Simulation summary

Compound, Symmetry, Functional, Remark, ΔE_mix vs. Cmmm Ir5Au and Cmmm Ir5Co [meV atom⁻¹]
Ir10CoAu, "C2/m, no. 12", WC, doubtful: it includes the strain energy of another functional's geometry, 23.72